Calculated properties

Within r2SCAN+rVV10, a neutral cobalt vacancy in NbCoTe2 (P3m1) (36-atom cell, from the pure elements) is found to have a defect formation enthalpy ΔHf of 1.02 eV.